Within ωB97X-D3(BJ), gaseous HfCl3(NHtBu)⁻ (doublet, anion of: (tert-butylamido)trichlorohafnium) is found to have a Hirshfeld spin population on the tert-butylamido ligand of 0.06.